Computed values

At the r2SCAN level, the v_Cu (q = 0) defect (7-fold site) in YCu3Ga2 (P63/mmc, hexagonal) (36-atom supercell, referenced to the pure elements) shows a defect formation energy of 0.69 eV. According to PBEsol, the Va_Cu (q = 0) defect (site 1 of 2) in Cu3VS4 (I-42m, tetragonal) (32-atom supercell, referenced to the pure elements) has a defect formation energy of 0.99 eV. According to r2SCAN+D3(BJ)-ATM, the H_i (q = 0) defect in CsClF6 (R-3, rhombohedral) (24-atom supercell, referenced to the pure elements) (remark: doubtful: it includes the strain energy of another functional's geometry) has a defect formation energy of -2.22 eV. At the LDA level, a neutral Zn vacancy in ZnN6 (P1) (28-atom cell, Zn-rich) (remark: doubtful: it includes the strain energy of another functional's geometry) shows a defect formation energy of 5.16 eV. At the PBEsol level, the Al_As (q = 0) defect (site 4 of 4) in ordered Ga0.125Al0.875As0.5Sb0.5 (R3m, rhombohedral) (48-atom supercell, referenced to the pure elements) shows a defect formation energy of 3.20 eV. According to SOGGA, the v_Al (q = 0) defect (site 1 of 2) in GaAl2BAs4 (R3m, rhombohedral) (32-atom supercell, referenced to the pure elements) (remark: doubtful) has a defect formation energy of 2.82 eV. At the SevenNet-l3i5 (machine-learned potential) level, neutral vanadium on the silicon site (next to 5 Si, 2 Ti and 3 V) in Ti2VSi6 (C222, orthorhombic) (36-atom supercell, referenced to the pure elements) shows a defect formation energy of 0.16 eV. According to PET-OMAD-S (machine-learned potential), the v_Te (q = 0) defect (next to 3 Cd and 1 Hg) in Cd5HgS4Te2 (P1, triclinic) (24-atom supercell, referenced to the pure elements) has a defect formation energy of 1.42 eV. According to MACE-MPA-0 (machine-learned potential), the v_As (q = 0) defect (site 3 of 3) in ordered In0.75Ga0.25P0.5As0.5 (P-4m2, tetragonal) (32-atom supercell, referenced to the pure elements) has a defect formation energy of 1.93 eV. According to r2SCAN+SOC, a neutral Mo vacancy (next to 12 Al) in Mo2CuAl9 (P312) (36-atom cell, from the pure elements) (remark: doubtful: it includes the strain energy of another functional's geometry) has a defect formation energy of 3.10 eV. At the r2SCAN+SOC level, a neutral Sc-on-Y antisite in YSc2Rh3 (P4/mmm) (24-atom cell, from the pure elements) shows a defect formation energy of -0.37 eV. According to HSE06, a neutral O vacancy (site 4 of 5) in LiMnPO5 (P-1) (32-atom cell, from the pure elements) has a defect formation energy of 1.25 eV.